DFT results

clean platinum (111) versus OH-terminated amorphous SiO2 (4.1 OH/nm²), initial uptake of tricarbonyl(trimethylenemethane)ruthenium after the inhibitor (dimethylamino)trimethylsilane (100 Pa; a full layer wherever it stays), under 10 Pa of precursor; transition-state theory on optB88-vdW//r2SCAN+rVV10 (no better than guessing on published processes) (remark: r2SCAN+rVV10 missed its lab check on sticking probabilities; first steps on ideal surfaces, not a film's selectivity; one patch of a glass that a learned potential made; the limits are for a further step that takes 1 s or no time; the reference surface relaxed to a lower form; the slab has a lower form; this approach missed its lab check on selectivity; uptake on Pt(111) is rough; uptake on SiO2 is rough); lower bound on log10 of the ratio of uptake rates, Pt(111) to SiO2, at 150 °C 19.4; lower bound on log10 of the ratio of uptake rates, Pt(111) to SiO2, at 250 °C 15.7; upper limit of the common logarithm of the uptake rate on Pt(111) divided by that on SiO2, 150 °C 23.9; upper limit of the common logarithm of the uptake rate on Pt(111) divided by that on SiO2, 250 °C 20.3